Relaxed structures from a DFT study of interstitial Mg at the threading screw (c-type) dislocation in AlN (P63mc)

They can include metastable forms and reference structures, such as a clean host or a free molecule. Learned potentials proposed many of the starting structures, and made any amorphous part.

The defect in the dipole's cell (Al336MgN336), relaxed in r2SCAN:
673
Lattice="17.0646 -18.8737 2.4891 20.2065 18.8737 -2.4891 0 0 9.9566" pbc="T T T"
N 26.648 11.68 -1.428
N 15.849 14.339 -1.363
N 17.38 11.679 -1.348
N 20.461 11.701 -1.222
N 23.555 11.7 -1.249
N 18.916 14.414 -1.141
N 22.015 14.409 -1.08
Al 14.23 9.893 -1.02
Al 26.671 9.878 -0.878
N 20.463 17.115 -0.853
Al 15.795 7.227 -0.818
Al 17.35 9.889 -0.771
Al 15.801 12.549 -0.848
Al 25.1 7.201 -0.732
Al 20.449 9.897 -0.659
Al 23.557 9.896 -0.694
Al 25.124 12.58 -0.69
Al 18.89 7.198 -0.638
Al 21.993 7.203 -0.606
Al 18.901 12.594 -0.649
Al 22.011 12.591 -0.594
Al 17.345 15.289 -0.577
Al 17.332 4.509 -0.54
Al 23.532 4.508 -0.477
Al 20.429 4.507 -0.439
Al 20.461 15.285 -0.434
Al 18.872 1.813 -0.202
Al 21.951 1.812 -0.174
Al 25.015 1.79 -0.211
Al 27.973 1.777 -0.221
N 4.931 4.516 -0.129
Al 1.834 0.888 0.042
Al 17.302 -0.879 0.116
Al 20.411 -0.881 0.121
Al 4.918 0.886 0.062
Al 32.895 0.889 0.072
Al 36.017 0.88 0.059
N 32.838 4.488 0.129
N 7.989 4.626 0.086
Al 14.112 -0.922 0.208
Al 23.5 -0.885 0.187
Al 7.951 0.929 0.235
N 9.338 2.086 0.166
N 27.983 -2.042 0.298
Al 26.528 -0.921 0.42
N 9.601 7.218 0.406
Al 15.766 -3.58 0.502
Al 6.467 3.601 0.463
Al 25.057 -3.597 0.6
N 11.16 4.516 0.588
N 11.155 9.902 0.558
N 29.77 -4.489 0.702
Al 11.061 1.5 0.671
N 29.7 4.437 0.656
Al 12.666 -3.533 0.824
Al 29.671 -1.474 0.806
Al 31.341 3.485 0.795
Al 7.984 6.357 0.805
N 12.708 7.213 0.765
Al 26.602 -6.332 0.932
Al 9.452 3.78 0.876
N 28.188 7.176 0.877
N 14.257 9.903 0.88
N 7.984 -4.489 1.041
Al 28.07 -3.733 1.035
N 31.478 -1.928 1.015
N 12.866 1.968 1.04
N 26.636 9.873 1.021
N 15.812 12.598 1.046
N 14.273 4.56 1.105
N 15.81 7.216 1.082
N 17.359 9.903 1.127
Al 11.133 -6.291 1.169
N 9.569 -1.739 1.207
N 26.577 4.516 1.167
Al 11.118 6.312 1.171
Al 29.787 6.255 1.245
N 25.064 7.204 1.163
N 20.445 9.904 1.241
N 23.537 9.905 1.206
N 25.097 12.597 1.212
Al 9.573 -8.998 1.306
Al 29.739 -6.296 1.284
N 4.909 -4.475 1.325
N 18.89 7.19 1.261
N 21.977 7.198 1.294
Al 12.672 9.004 1.325
N 18.907 12.615 1.25
N 22.001 12.609 1.305
N 17.361 15.325 1.317
N 17.33 4.479 1.359
N 23.502 4.498 1.424
Al 8.021 -6.303 1.539
Al 9.57 -3.62 1.497
N 6.441 -1.774 1.507
N 34.408 -1.728 1.537
N 20.417 4.483 1.462
Al 28.226 8.972 1.458
Al 14.227 11.691 1.469
N 20.461 15.311 1.464
Al 31.334 -3.664 1.581
N 3.363 -1.767 1.634
N 15.75 1.75 1.596
N 27.926 1.842 1.638
Al 12.698 3.685 1.563
Al 14.231 6.349 1.582
Al 15.786 9.01 1.621
N 18.849 1.773 1.698
N 21.925 1.78 1.728
N 24.939 1.802 1.694
Al 28.148 3.701 1.699
Al 26.638 6.322 1.659
Al 25.099 8.995 1.721
Al 26.658 11.649 1.654
Al 17.346 11.69 1.73
Al 15.79 14.381 1.695
Al 17.326 6.301 1.823
Al 18.891 8.994 1.799
Al 21.994 9 1.837
Al 23.556 11.691 1.83
Al 6.477 -3.609 1.897
N 1.822 0.929 1.941
N 35.979 0.94 1.95
Al 15.76 3.609 1.929
Al 20.432 6.301 1.93
Al 23.533 6.311 1.886
Al 20.448 11.695 1.854
Al 18.895 14.392 1.934
Al 3.367 -3.597 2.047
N 17.294 -0.929 2.011
N 20.415 -0.921 2.023
N 4.918 0.933 1.966
N 32.761 1.027 2.012
Al 25.057 3.633 2.03
Al 22.01 14.384 1.997
N 14.087 -0.977 2.128
N 23.525 -0.923 2.095
Al 32.799 -0.89 2.133
N 7.954 0.94 2.098
Al 18.865 3.605 2.1
Al 21.966 3.61 2.131
Al 7.898 -0.888 2.204
Al 10.687 -0.729 2.188
Al 29.185 0.653 2.231
Al 14.12 0.948 2.2
Al 20.458 17.075 2.223
N 18.891 -14.365 2.292
N 18.869 -3.608 2.283
N 21.984 -3.606 2.324
Al 1.813 -0.904 2.33
Al 4.907 -0.908 2.308
N 26.608 -0.923 2.302
Al 35.969 -0.898 2.302
N 15.771 -14.362 2.358
N 15.75 -3.618 2.398
Al 17.295 0.911 2.358
Al 20.393 0.914 2.411
Al 23.451 0.92 2.442
Al 26.396 0.917 2.413
N 10.973 0.989 2.425
N 6.484 3.626 2.368
N 17.328 -11.68 2.484
N 20.439 -11.669 2.469
N 18.881 -8.982 2.515
N 17.321 -6.297 2.496
N 20.432 -6.288 2.458
N 25.097 -3.608 2.507
N 23.532 -11.635 2.602
N 15.771 -9 2.616
N 21.987 -8.968 2.562
N 23.547 -6.291 2.574
N 29.658 -1.056 2.626
Al 3.374 1.788 2.638
N 14.208 -11.679 2.653
N 14.21 -6.342 2.685
N 12.639 -3.685 2.728
Al 15.736 -1.768 2.74
Al 18.862 -1.779 2.693
Al 21.972 -1.777 2.738
Al 34.425 1.797 2.668
N 9.557 3.699 2.734
N 31.314 3.691 2.708
N 8.03 6.333 2.705
Al 17.341 -15.285 2.819
Al 20.439 -15.288 2.823
N 25.105 -8.98 2.752
N 26.652 -6.302 2.834
Al 6.448 1.789 2.753
N 12.644 -8.998 2.866
Al 20.426 -4.472 2.943
N 28.176 -3.644 2.925
Al 25.07 -1.774 2.904
Al 4.921 4.492 2.946
Al 14.243 -15.288 2.952
Al 18.889 -12.589 3.005
N 11.077 -11.694 2.961
Al 17.327 -4.477 2.979
Al 9.498 1.852 3.03
Al 15.788 -12.588 3.092
Al 21.981 -12.579 3.067
Al 17.341 -9.893 3.128
Al 20.434 -9.88 3.104
Al 18.884 -7.179 3.077
Al 21.977 -7.169 3.12
N 11.087 -6.308 3.069
Al 23.526 -4.474 3.055
N 11.158 6.285 3.071
N 29.75 6.322 3.143
Al 23.519 -9.861 3.231
N 9.536 -8.998 3.203
Al 15.794 -7.204 3.188
N 29.777 -6.276 3.183
Al 14.244 -4.541 3.177
Al 7.984 4.529 3.218
Al 32.914 4.546 3.17
N 12.708 8.98 3.225
Al 12.678 -12.593 3.326
Al 14.235 -9.892 3.3
Al 25.071 -7.185 3.311
Al 12.731 -1.962 3.319
Al 28.151 -1.814 3.283
Al 31.387 1.97 3.282
N 7.962 -6.333 3.439
Al 26.592 -4.504 3.362
N 9.43 -3.727 3.367
N 28.195 8.992 3.358
N 14.268 11.675 3.368
Al 26.634 -9.868 3.487
Al 12.682 -7.207 3.465
N 31.323 -3.549 3.472
N 12.666 3.523 3.46
N 28.089 3.823 3.535
N 14.246 6.277 3.477
Al 9.567 7.201 3.477
N 15.809 8.98 3.52
Al 11.125 -9.906 3.599
Al 28.185 -7.18 3.609
N 26.597 6.357 3.558
N 25.077 9.008 3.621
Al 11.123 9.894 3.638
N 17.378 11.674 3.626
N 26.64 11.672 3.555
N 15.863 14.354 3.581
Al 11.105 -4.518 3.657
Al 11.074 4.502 3.686
Al 29.768 4.557 3.742
N 17.343 6.272 3.722
N 18.906 8.979 3.698
N 21.993 8.995 3.737
N 23.552 11.706 3.73
Al 9.57 -7.215 3.824
Al 29.721 -4.495 3.778
N 6.437 -3.576 3.806
N 10.971 -1.376 3.792
N 29.676 1.385 3.758
N 15.778 3.565 3.819
N 20.437 6.28 3.829
N 23.523 6.297 3.786
N 20.461 11.697 3.755
N 18.926 14.398 3.835
N 3.35 -3.569 3.946
N 25.063 3.614 3.928
Al 12.661 7.196 3.856
Al 28.219 7.206 3.947
N 22.02 14.408 3.898
N 32.817 -0.814 4.044
N 18.874 3.577 3.997
N 21.97 3.581 4.03
Al 14.228 9.884 3.96
N 7.917 -0.867 4.052
N 14.112 0.865 4.114
Al 26.664 9.879 4.103
Al 15.804 12.558 4.115
N 20.486 17.106 4.123
Al 7.974 -4.597 4.157
Al 9.296 -2.059 4.191
Al 31.186 -1.782 4.187
N 1.811 -0.873 4.229
N 4.896 -0.874 4.207
N 35.972 -0.865 4.196
Al 27.983 2.088 4.24
Al 14.191 4.49 4.159
Al 15.772 7.194 4.16
Al 25.08 7.234 4.25
Al 17.342 9.881 4.204
N 17.295 0.878 4.25
N 20.407 0.883 4.307
N 23.494 0.88 4.327
N 26.547 0.907 4.265
Al 12.441 1.765 4.271
Al 26.596 4.622 4.293
Al 18.879 7.192 4.338
Al 20.444 9.894 4.319
Al 23.549 9.906 4.286
Al 18.903 12.583 4.328
Al 25.123 12.584 4.288
Al 4.909 -4.502 4.404
Al 17.304 4.497 4.436
Al 21.984 7.206 4.373
Al 22.01 12.592 4.384
Al 17.361 15.266 4.402
N 3.41 1.817 4.537
Al 20.421 4.503 4.54
Al 23.524 4.521 4.505
Al 20.469 15.279 4.543
Al 6.444 -1.808 4.643
N 15.804 -1.823 4.636
N 18.894 -1.807 4.592
N 22.018 -1.803 4.639
Al 34.377 -1.79 4.583
Al 15.694 1.805 4.614
N 34.523 1.86 4.551
N 20.443 -15.255 4.723
N 17.334 -15.249 4.718
Al 3.36 -1.805 4.718
N 6.54 1.814 4.654
N 14.221 -15.228 4.843
N 20.449 -4.49 4.844
N 25.186 -1.791 4.808
Al 18.846 1.811 4.77
Al 21.956 1.814 4.819
Al 25.038 1.84 4.797
N 4.957 4.507 4.848
N 18.891 -12.568 4.905
N 17.336 -4.502 4.878
N 9.722 1.859 4.888
N 15.778 -12.561 4.991
N 21.997 -12.562 4.968
N 17.34 -9.887 5.027
N 20.445 -9.874 5.005
N 18.892 -7.187 4.977
N 22.003 -7.176 5.021
N 23.577 -4.485 4.958
Al 1.853 0.89 5.018
Al 36.046 0.899 5.014
Al 17.341 -17.079 5.116
N 23.55 -9.864 5.13
N 15.795 -7.222 5.086
N 14.271 -4.614 5.072
Al 17.345 -0.88 5.084
Al 20.445 -0.878 5.1
Al 4.958 0.883 5.05
Al 33.044 0.945 5.132
N 31.662 2.143 5.127
N 8.07 4.521 5.108
N 32.951 4.661 5.065
N 12.665 -12.524 5.213
N 14.22 -9.869 5.197
N 25.117 -7.185 5.208
N 12.914 -2.076 5.154
N 28.48 -1.737 5.236
Al 14.303 -0.924 5.233
Al 23.568 -0.866 5.178
Al 8.148 0.923 5.162
N 26.696 -4.487 5.252
Al 15.795 -14.382 5.442
Al 18.893 -14.386 5.371
N 26.669 -9.879 5.385
N 12.655 -7.203 5.366
Al 18.892 -3.573 5.362
Al 21.997 -3.569 5.404
Al 26.741 -0.848 5.415
N 9.614 7.202 5.374
Al 20.438 -11.679 5.547
N 11.1 -9.88 5.499
N 28.232 -7.194 5.508
Al 20.44 -6.268 5.537
Al 15.794 -3.593 5.463
Al 6.492 3.583 5.458
N 11.157 9.887 5.537
Al 17.347 -11.688 5.563
Al 18.892 -8.978 5.592
Al 21.983 -8.966 5.642
Al 17.346 -6.281 5.57
N 11.093 -4.505 5.557
Al 25.105 -3.557 5.608
Al 11.185 -1.502 5.647
Al 29.954 1.513 5.582
N 11.182 4.507 5.579
N 29.77 4.574 5.621
Al 14.248 -11.667 5.723
Al 23.521 -11.661 5.69
Al 15.805 -8.998 5.696
N 9.542 -7.201 5.724
Al 23.541 -6.265 5.654
N 29.811 -4.515 5.669
Al 25.085 -8.975 5.831
Al 14.273 -6.347 5.777
Al 9.588 3.53 5.798
Al 31.467 3.853 5.829
Al 8.025 6.299 5.775
N 12.705 7.196 5.752
Al 12.686 -8.992 5.943
Al 26.643 -6.28 5.907
Al 12.802 -3.774 5.857
N 28.187 7.214 5.852
N 14.261 9.882 5.858
Al 11.136 -11.67 6.046
Al 28.221 -3.555 5.966
N 9.378 -1.963 6.004
N 28.256 1.997 6.031
N 14.261 4.489 6.041
N 26.645 9.904 6.003
N 15.845 12.542 6.015
Al 11.134 -6.304 6.133
N 7.972 -4.552 6.061
N 31.396 -1.844 6.117
N 15.805 7.191 6.055
N 17.367 9.878 6.102
N 12.676 1.737 6.21
N 26.609 4.55 6.191
Al 11.115 6.289 6.16
Al 29.786 6.324 6.241
N 18.894 7.183 6.239
N 25.074 7.217 6.15
N 20.45 9.901 6.22
N 23.542 9.911 6.186
N 18.919 12.601 6.231
N 25.109 12.611 6.188
Al 9.578 -8.993 6.28
Al 29.742 -6.295 6.274
N 4.91 -4.468 6.303
N 17.332 4.48 6.338
N 21.982 7.2 6.273
Al 12.674 8.99 6.303
N 22.01 12.609 6.284
N 17.385 15.297 6.312
N 20.428 4.481 6.44
N 23.514 4.506 6.402
Al 28.228 8.999 6.438
Al 14.241 11.668 6.44
N 20.477 15.306 6.443
Al 8.016 -6.342 6.541
Al 9.549 -3.683 6.526
Al 31.34 -3.669 6.514
N 34.461 -1.781 6.481
N 6.49 -1.745 6.539
N 15.804 1.778 6.518
Al 12.677 3.619 6.495
Al 14.226 6.302 6.535
N 3.384 -1.764 6.619
N 25.015 1.82 6.646
Al 28.202 3.668 6.603
Al 15.787 8.99 6.595
Al 26.68 11.688 6.633
Al 29.893 -1.022 6.701
N 18.874 1.775 6.669
N 21.962 1.776 6.713
Al 26.653 6.342 6.658
Al 25.108 9.01 6.702
Al 17.365 11.658 6.709
Al 15.847 14.291 6.691
Al 17.33 6.298 6.801
Al 18.898 8.984 6.777
Al 22.001 9.001 6.815
Al 20.46 11.69 6.834
Al 23.568 11.697 6.808
Al 6.484 -3.603 6.876
N 1.868 0.928 6.917
N 4.97 0.934 6.945
N 36.082 0.934 6.914
Al 15.768 3.612 6.905
Al 20.438 6.298 6.907
Al 23.541 6.315 6.865
Al 18.919 14.378 6.915
N 17.378 -17.045 7.01
Al 3.374 -3.595 7.029
N 17.34 -0.928 6.989
N 20.446 -0.922 7
N 33.156 0.912 6.97
Al 25.073 3.618 7.003
Al 22.026 14.385 6.976
N 14.295 -0.941 7.099
N 23.577 -0.925 7.071
Al 32.939 -0.906 7.109
N 8.17 0.98 7.082
Al 18.875 3.606 7.073
Al 21.982 3.607 7.108
Al 8.122 -0.944 7.152
Al 11.577 0.706 7.188
N 30.321 0.709 7.156
Al 14.357 0.886 7.211
Al 20.485 17.072 7.201
N 18.907 -14.364 7.271
N 15.8 -14.348 7.342
N 18.886 -3.607 7.262
N 21.999 -3.606 7.302
N 26.794 -1.064 7.295
Al 1.835 -0.905 7.308
Al 4.946 -0.906 7.291
Al 36.002 -0.904 7.266
Al 17.338 0.914 7.332
Mg 26.817 1.063 7.346
N 20.452 -11.674 7.448
N 20.441 -6.29 7.437
N 15.775 -3.619 7.369
N 11.266 -1.011 7.418
Al 20.424 0.914 7.385
Al 23.546 0.933 7.397
N 6.507 3.623 7.353
N 17.343 -11.672 7.462
N 18.89 -8.982 7.493
N 21.997 -8.979 7.541
N 17.333 -6.296 7.471
N 25.111 -3.622 7.497
N 23.557 -11.668 7.585
N 14.243 -11.625 7.624
N 15.786 -8.982 7.595
N 23.552 -6.296 7.552
Al 3.41 1.788 7.613
N 25.109 -8.993 7.727
N 14.228 -6.323 7.678
N 12.697 -3.699 7.717
Al 18.892 -1.778 7.675
Al 22.003 -1.772 7.711
Al 6.525 1.772 7.688
Al 34.589 1.792 7.69
Al 31.686 1.863 7.667
N 9.616 3.685 7.703
N 31.36 3.696 7.678
N 8.043 6.343 7.666
Al 17.358 -15.283 7.799
Al 20.457 -15.289 7.8
N 12.653 -8.975 7.845
N 26.661 -6.331 7.798
Al 15.809 -1.784 7.762
Al 14.26 -15.257 7.917
Al 20.438 -4.473 7.921
N 28.242 -3.702 7.854
Al 25.133 -1.762 7.86
Al 4.934 4.485 7.928
Al 18.899 -12.588 7.984
Al 21.993 -12.589 8.048
N 11.1 -11.645 7.953
N 11.092 -6.279 8.034
Al 17.342 -4.48 7.954
Al 23.534 -4.477 8.037
Al 12.756 -1.855 8.025
Al 15.801 -12.573 8.065
Al 17.349 -9.887 8.108
Al 20.44 -9.884 8.083
Al 18.891 -7.179 8.055
Al 21.983 -7.176 8.098
Al 8.013 4.543 8.148
N 29.725 6.238 8.146
N 11.162 6.308 8.061
Al 23.53 -9.882 8.207
N 9.54 -8.967 8.183
Al 15.807 -7.193 8.175
N 29.784 -6.311 8.175
Al 14.274 -4.522 8.204
Al 32.929 4.523 8.196
N 12.711 8.993 8.203
Al 12.729 -12.499 8.318
Al 14.251 -9.859 8.282
Al 25.075 -7.197 8.282
Al 26.618 -4.535 8.293
Al 9.53 1.963 8.29
N 28.195 8.969 8.34
N 14.267 11.682 8.341
Al 12.687 -7.188 8.439
N 8.001 -6.27 8.436
N 31.427 -3.734 8.4
N 9.583 -3.525 8.423
Al 28.082 -1.964 8.419
N 12.818 3.726 8.363
N 14.285 6.333 8.436
Al 26.635 -9.885 8.463
Al 9.569 7.205 8.46
N 15.818 9.001 8.495
Al 11.131 -9.871 8.584
Al 28.186 -7.197 8.591
N 29.882 -1.327 8.642
N 28.113 3.452 8.553
Al 11.146 4.521 8.647
N 26.627 6.28 8.553
N 25.09 8.99 8.599
Al 11.122 9.891 8.616
Al 11.176 -4.5 8.656
Al 29.761 -4.525 8.748
Al 29.762 4.422 8.718
N 17.354 6.284 8.703
N 18.911 8.983 8.678
N 21.998 8.993 8.715
Al 9.587 -7.189 8.816
N 6.468 -3.559 8.767
N 11.283 1.364 8.78
N 15.807 3.578 8.815
N 20.444 6.282 8.807
N 23.531 6.286 8.764
Al 12.678 7.213 8.822
N 3.369 -3.568 8.927
N 25.051 3.563 8.909
Al 28.222 7.176 8.938
N 32.955 -0.878 8.981
Al 30.023 0.555 8.986
N 18.889 3.578 8.973
N 21.973 3.58 9.008
Al 8.055 -4.486 9.116
Al 31.541 -2.039 9.14
N 8.134 -0.862 9.066
N 14.334 0.865 9.057
Al 9.806 -1.761 9.218
N 1.835 -0.875 9.207
N 4.951 -0.872 9.184
N 36.009 -0.871 9.169
N 17.345 0.877 9.23
Al 12.955 2.058 9.186
Al 26.634 4.496 9.235
Al 14.272 4.599 9.159
N 20.411 0.878 9.282
N 23.473 0.863 9.298
Al 4.94 -4.488 9.38
N 26.511 0.767 9.428
N 3.38 1.819 9.511
Al 6.551 -1.8 9.56
N 18.856 -1.809 9.575
N 21.965 -1.815 9.611
Al 34.448 -1.804 9.588
N 6.457 1.831 9.583
N 31.357 1.76 9.579
N 34.462 1.818 9.589
N 20.459 -15.255 9.7
N 17.352 -15.25 9.701
Al 3.396 -1.803 9.689
N 15.722 -1.809 9.663
Al 15.799 1.811 9.657
N 14.242 -15.243 9.826
N 20.425 -4.495 9.822
N 25.047 -1.852 9.759
N 18.892 -12.566 9.883
N 22 -12.569 9.948
N 17.306 -4.496 9.857
N 23.532 -4.513 9.937
N 12.541 -1.858 9.883
N 15.779 -12.556 9.966
N 17.33 -9.878 10.007
N 20.439 -9.877 9.983
N 18.877 -7.185 9.957
N 21.986 -7.186 9.997
Al 17.396 -17.082 10.098
N 23.542 -9.873 10.104
N 15.767 -7.194 10.072
N 14.189 -4.517 10.095
N 12.674 -12.543 10.219
N 14.213 -9.869 10.181
N 25.089 -7.218 10.182
N 26.611 -4.592 10.194
Al 18.905 -14.384 10.349
N 12.637 -7.201 10.338
Al 18.87 -3.574 10.34
Al 15.807 -14.375 10.413
N 26.666 -9.88 10.364
Al 21.97 -3.576 10.38
Al 17.346 -11.682 10.54
Al 20.439 -11.681 10.526
N 11.088 -9.9 10.483
N 28.219 -7.198 10.494
Al 20.427 -6.271 10.515
N 11.07 -4.507 10.55
Al 18.886 -8.977 10.571
Al 21.977 -8.972 10.618
Al 17.331 -6.275 10.553
Al 23.522 -6.283 10.629
Al 14.251 -11.668 10.714
Al 23.525 -11.667 10.659
Al 15.792 -8.983 10.677
N 9.543 -7.2 10.713
Al 25.073 -8.992 10.808
Al 14.228 -6.297 10.751
Al 12.676 -8.993 10.923
Al 11.119 -11.704 11.024
N 17.349 -17.054 11.998
